Computed values

formula & case & method & remark & E$_B$(Mo 3d5/2) (E$_F$ = 0, calibrated to one experimental line) [eV] & E$_B$(Mo 3d5/2) − E$_B$(substrate Mo 3d5/2) [eV] \\
\hline
clean Mo(110) & Mo atom (in Cl4Mo; bonded to 4 Cl, and to 3 Mo of the surface) of the adsorbed product of the step MoCl5 → MoCl4* + Cl*, adsorbate coverage of 0.89 per nm² & PBEsol ΔSCF on r²SCAN+rVV10 geometries & its lab check passed, but had no case like this; the product may have lower forms; less sure for a transition metal in a compound & 227.82 & -0.08 \\